| Compound | Space group | Case | Functional | Remark | Result |
|---|---|---|---|---|---|
| amorphous HfO2 (6.7 F nm⁻²) | - | ligand transfer F* + HCOOH → HCOO* + HF, which hands HCOO to a top Hf atom (originally bonded to 5 F and 1 O), simulation cell with a 1.19 nm² cross-section parallel to the surface | ωB97M-V//r2SCAN+rVV10 | r2SCAN+rVV10 missed its lab check on barriers; a lower path may exist; one patch of a glass that a learned potential made; the barrier may be largely the molecule's release from another site; the surface is metastable, as it has a lower form | reaction barrier with respect to the adsorbed reactant 1.15 eV; transition-state energy relative to the separated reactants -0.28 eV; reverse barrier height referenced to the adsorbed products 0.51 eV; overall activation energy with desorption included, taken as the largest climb from any state to a later one 1.28 eV |
| Si–N bond-breaking reaction of Si(NH2)3-NH2 (a cluster representing silicon nitride) with HF and HCl in water | - | associative mechanism, 3 additional explicit waters, preformed etchant complex at 1 mol/L | LC-ωPBE-D3(BJ)/SMD//B3LYP-D4 | this method missed its lab check; ωB97M-V's Si-N barriers are far below those from measured etch rates | ΔG‡(25 °C, largest rise from reactants or any earlier minimum) 44.8 kJ mol⁻¹; log10 of the Eyring rate constant per bond (s⁻¹) at 25 °C and 1 M preassociated etchant 4.9 |
| CHC(O)O/Ir(111) | - | - | rev-vdW-DF2 | this method missed its lab check | formation energy w.r.t. CH4(g) + H2O(g) + H2(g) 2.91 eV |
| amorphous Si3N4, surface groups: 4.3 NH2/nm² + 4.3 NH/nm² | - | reaction [C2H3O2]* + Mo(PhEt)2 → [C2H3O2]Mo(PhEt)* + PhEt (Mo(PhEt)2 = bis(ethylbenzene)molybdenum) at a full inhibitor layer of acetic acid (bound by AcOH + NH2* → C2H3O2* + NH3; 4.3 per nm²), less one molecule per cell,, cell footprint 1.16 nm² | r2SCAN+rVV10 | not checked against measurements; from a constrained structure, not a true saddle; its edge-sharing tetrahedra may be unusually reactive; one patch of a glass that a learned potential made; the constraint may raise the top; the slab has a lower form | transition-state energy relative to the separated reactants 0.85 eV; energy barrier with respect to the adsorbed state 1.92 eV |
| amorphous indium gallium zinc oxide with an atomic ratio of In:Ga:Zn = 1:3:6 | - | Zn atom (bonded to 5 O; 3.57 Å from the defect) at an O vacancy (charge 0; the missing O was bonded to 2 Ga and 1 Zn; nearest metals Ga at 1.3 Å, Ga at 1.3 Å, Zn at 3.0 Å, Zn at 3.0 Å and Zn at 3.5 Å) | r²SCAN | such values missed their lab check; a learned potential made the glass; includes a lasting rearrangement of the glass | C_Q (e²qQ/h) of ⁶⁷Zn -24.9 MHz; ηQ 0.60 |
| clean (2 × 1) Si(001) surface | - | band of the wag of SiH2 bonded to C and Si (mixed with the C-Si stretch of SiH2 bonded to C and Si; one mode per cell) at the reacting site after the step Si2H6(g) → Si2H5* + H* (at the two atoms of one dimer (bare Si and bare C)), cell covering 2.4 square nanometres | r2SCAN+rVV10 | the product may have lower forms | harmonic frequency 744 cm^-1 |
| NiAl | Pm-3m | vacancy-mediated migration of Zn, substitutional on the Al site, paired with an Al vacancy, chemical potentials limited by the elemental phases or spontaneous vacancy formation, competing compounds neglected | r²SCAN | this method missed its lab check; an upper bound; diffusion in real samples may be far faster | activation energy for diffusion including vacancy formation in the nickel-rich limit 3.02 eV; activation energy for diffusion including vacancy formation in the aluminum-rich limit 4.08 eV |
| lanthanum-doped Hf0.5Zr0.5O2, antipolar orthorhombic phase (Pbca), 6.25% of cation sites doped, 1.56% of oxygen sites vacant as compensation | - | lattice-matched to the polar phase's (001) plane under +3% biaxial strain, own minimum-energy orientation, cation disorder from a single Hf15Zr15La2O63 SQS | r2SCAN+rVV10 | not checked against measurements | total energy difference with respect to the Pca2_1 ferroelectric film -22.8 meV per formula unit |
| Ti2AlN | P6_3/mmc | glide on (0001) with slip vector 1/3[11-20], interlayer distance across the slip plane: 2.24 Å | PBEsol on r2SCAN geometries | not checked against measurements | γ_usf with in-plane atomic positions held fixed and relaxation along the plane normal 1687 mJ/m² |
| bare W(110) | - | reaction SiH(NMe2)3 → Si(NMe2)3* + H* (SiH(NMe2)3 = tris(dimethylamino)silane) at a full inhibitor layer of butanethiol (bound by BuSH → C4H9* + S* + ½ H2; 2.7 per nm²), less one molecule per cell,, 1.48 nm² cell, gas at 10 Pa | transition-state theory on optB88-vdW//r2SCAN+rVV10 | not checked against measurements; the inhibitors move aside, over an unknown barrier; with estimated vibrations | log10 γ (γ = reaction probability per collision) at 250 °C 0.0 |
| the gas-phase reaction TiCp2Me2 + H2O → TiCp2Me(OH) + CH4 | - | - | ωB97M(2)//PBE0-D3(BJ) | not checked against measurements | heat of reaction at 298 K (ΔH, negative if exothermic) -141.1 kJ mol⁻¹ |
| splitting of chemisorbed CH3CHCH into adsorbed CH2CHCH and a hydrogen adatom on Si-terminated C54-type TiSi2(111) | - | - | optB88-vdW//rev-vdW-DF2 | not checked against measurements | reaction energy relative to isolated adsorbed species, without coadsorbate interactions 0.15 eV |
| the reaction Mo(NH)Cl3* → Mo(NH)Cl2* + Cl* on Mo/N-terminated β-Mo2N(001) | - | - | r2SCAN+rVV10//rev-vdW-DF2 | this method puts whole depositions too far uphill; the program warned about an electronic state | reaction energy relative to isolated adsorbed species, without coadsorbate interactions 0.14 eV |
| rutile MgF2 | P4_2/mnm | Sc atom occupying a Mg lattice site (ScMg) | HSE06 | this method missed its lab check | highest stable charge state 1 e; q_min (lowest stable charge state) 0.00 e |
| corundum (Al2O3) | - | P hopping between interstitial positions, path: the lowest for long-range travel, charge -1 | HSE06 | a rival form or path lies close; not checked against measurements | lowest eigenvalue of the saddle-point elastic dipole tensor relative to the orientation-averaged ground state (positive for lattice expansion) -0.9 eV; intermediate principal component of the activation elastic dipole, saddle point minus orientation-averaged ground state (positive if it expands the crystal) 5.4 eV; ΔP_max, largest principal elastic dipole of the transition state after subtracting the orientation-averaged ground-state dipole (positive for dilatation of the crystal) 24.0 eV |
| the gas-phase reaction Zr(OMe)3(OtBu) → Zr(OMe)3 + OtBu | - | - | r2SCAN-D4//PBE0-D3(BJ) | not checked against measurements | bond dissociation enthalpy (BDE) at 298 K 454.7 kJ mol⁻¹ |